{"formula": "cubic NbInF3", "sg": "#221", "xc": "LDA", "remark": "doubtful: the cell is unstable against strain in DFT", "C11 [GPa]": 174.8, "C12 [GPa]": 75.39, "C44 [GPa]": -31.70}